Calculated properties

| formula | space group | case | functional | remark | result |
|---|---|---|---|---|---|
| α-cristobalite SiO2(101) with 4.9 single silanols per nm² | - | band of the bend of OH bonded to Si (mixed with the motion of the slab's own bonds; the higher in wavenumber of 2 such; 3 modes per cell) at the reacting site before the step Mo(CO)6 → Mo(CO)5* + CO, 1.6 nm² cell | GGA-PBEsol | such values missed their lab check in r2SCAN+rVV10 | ω$_{harm}$ (intensity-weighted mean) 975 cm^-1 |
| clean p(2×2)-reconstructed Si(100) surface with asymmetric dimers | - | gain peak (mostly the umbrella of CH3 bonded to C) in the infrared difference spectrum (after less before, reacting groups only, field normal to the surface, 20 cm-1 line width) of the step Hf(NEtMe)4 → Hf(NEtMe)3* + NEtMe*, 1.2 nm² cell | r2SCAN+rVV10 | the product may have lower forms | harmonic normal-mode frequency 1388 cm^-1 |
| clean (111) surface of copper | - | band of the scissor of CH2 bonded to C and S (one mode per cell) at the reacting site after the step EtSH → SEt* + H* (EtSH dissociates at a bond to H), 0.9 nm² cell | GGA-PBEsol | such values missed their lab check in r2SCAN+rVV10; the product may have lower forms | harmonic normal-mode frequency 1370 cm^-1 |
| diamond-cubic Ge | Fd$\bar{3}$m | Si–N complex (Si$_\text{Ge}$–N$_\text{Ge}$), at the measured lattice, charge 0, Cs symmetry, local vibrational mode: the 4th highest of 5 | r²SCAN | - | mode frequency (harmonic) 336 cm^-1; harmonic frequency ω with nitrogen-15 substituted for the defect's nitrogen-14 atom 336 cm^-1; ω$_{harm}$ (defect ²⁸Si → ³⁰Si) 328 cm^-1 |
| β-Si3N4(0001) with 6.0 NH2 and 6.0 NH per nm² | - | band of the twist of NH2 bonded to two Si (mixed with the Mo-N stretch of N bonded to Mo and Si; the higher in wavenumber of 2 such; one mode per cell) at the reacting site after the step N-MoF5* + N2H4 → N-MoF4(NHNH2)* + HF (earlier: MoF6 binds at N-H and loses F as HF; one surface proton had also moved), 1.5 nm² cell | GGA-PBEsol | such values missed their lab check in r2SCAN+rVV10; the product may have lower forms | harmonic normal-mode frequency 1113 cm^-1 |
| α-GaN | - | Li–Ca complex (Li$_\text{Ga}$–Ca$_\text{Ga}$), charge -2, Cs symmetry, local vibrational mode: the 2nd highest of 5 found about its light atoms, mainly a stretch of N-Li, in a phonon gap | HSE06 at r2SCAN's lattice | its lab check passed, but had no case like this; the defect has a further local mode, which wasn't calculated; further local modes may be missing | mode frequency (harmonic) 457 cm^-1 |
| clean Si0.5Ge0.5(001)-2×1 | - | band of the Si-H stretch of SiH3 bonded to Si (one mode per cell) at the reacting site after the step SiH4(g) → SiH3* + H* (at the two atoms of one dimer (bare Si and bare Si)), 2.5 nm² cell | rev-vdW-DF2 | the product may have lower forms | harmonic normal-mode frequency 2134 cm^-1 |
| alpha-Al$_2$O$_3$ | R$\bar{3}$c | O–C complex (O$_\text{i}$–C$_\text{Al}$), charge -3, C1 symmetry, local vibrational mode: the highest of 3, shared by the defect's O and C | RPBE at r2SCAN's lattice | its lab check passed, but had no case like this | mode frequency (harmonic) 1607 cm^-1 |
| gaseous TeO3⁺ | - | doublet, cation of: tellurium trioxide | ωB97X-D3(BJ) | - | harmonic frequency ω_1 (of 6 modes, lowest first) 175 cm^-1; harmonic frequency ω_2 (of 6 modes, lowest first) 181 cm^-1; harmonic frequency ω_3 (of 6 modes, lowest first) 215 cm^-1; harmonic frequency ω_4 (of 6 modes, lowest first) 638 cm^-1; harmonic frequency ω_5 (of 6 modes, lowest first) 674 cm^-1; harmonic frequency ω_6 (of 6 modes, lowest first) 688 cm^-1 |
| clean (0001) surface of ruthenium | - | band of the rock of CH3 bonded to three Ru (the lower in wavenumber of 2 such; one mode per cell) at the reacting site before the step Me* + H* → CH4 (earlier: CH4 dissociates at a bond to H), 1.0 nm² cell | r2SCAN+rVV10 | such values missed their lab check in r2SCAN+rVV10 | harmonic normal-mode frequency 431 cm^-1; ω$_{harm}$ (D in place of H) 311 cm^-1 |
| 4H-SiC | - | C–B complex (C$_\text{i}$–B$_\text{C}$), 4H polytype, charge -1, Cs symmetry, local vibrational mode: the 3rd highest of 3 found about its light atoms, in a phonon gap | r²SCAN | its lab check passed, but had no case like this | mode frequency (harmonic) 650 cm^-1; harmonic frequency with ¹³C substituted for ¹²C at the defect C atom 643 cm^-1 |
| monoclinic ZrO2 | P21/c | Cl on O's site next to interstitial H, charge 0, at a 3-fold site of O, C1 symmetry, local vibrational mode: the 2nd highest of 3 | HSE06 at r2SCAN's lattice | - | harmonic frequency calculated in the 72-atom host supercell with one k-point 1120 cm^-1 |
| ZrSiO$_4$ | I4$_1$/amd | H–vacancy complex (H$_\text{i}$–V$_\text{O}$), charge -1, C1 symmetry, local vibrational mode: the 2nd highest of 2 | r²SCAN | may lie within the host's longitudinal optical band | mode frequency (harmonic) 1120 cm^-1; ω$_{harm}$ (¹⁶O→¹⁸O, one O at 2.21 Å from defect H) 1115 cm^-1 |
| (001) facet of monoclinic HfO$_2$ hydroxylated to 7.6 bridging OH sites per nm² | - | band of the bend of OH bonded to three Hf (mixed with the bend of OH bonded to two Hf; the higher in wavenumber of 2 such; one mode per cell) at the reacting site after the step O-H* + HfCl4 → O-HfCl3* + HCl, 1.1 nm² cell | rev-vdW-DF2 | such values missed their lab check in r2SCAN+rVV10; the product may have lower forms | harmonic normal-mode frequency 777 cm^-1 |
| bixbyite In2O3 | Ia-3 | interstitial F next to interstitial H, charge 0, C1 symmetry, local vibrational mode: the 3rd highest of 6, a bend or wag of H across its bond to O | HSE06 at r2SCAN's lattice | - | mode frequency (harmonic) 932 cm^-1 |
| gaseous InCl2I | - | name: dichloroiodoindium | ωB97X-D3(BJ) | - | harmonic frequency ω_1 (of 6 modes, lowest first) 67 cm^-1; harmonic frequency ω_2 (of 6 modes, lowest first) 90 cm^-1; harmonic frequency ω_3 (of 6 modes, lowest first) 93 cm^-1; harmonic frequency ω_4 (of 6 modes, lowest first) 228 cm^-1; harmonic frequency ω_5 (of 6 modes, lowest first) 385 cm^-1; harmonic frequency ω_6 (of 6 modes, lowest first) 404 cm^-1 |
| AlN(10-10), with one NH2 on each top Al and one H on each top N | - | band of the N-H stretch of hydrogen-bonded NH2 bonded to Al (one mode per cell) at the reacting site after the step N-H* + SiMe3(NMe2) → N-SiMe3* + HNMe2, 0.9 nm² cell | GGA-PBEsol | the product may have lower forms | harmonic normal-mode frequency 3308 cm^-1 |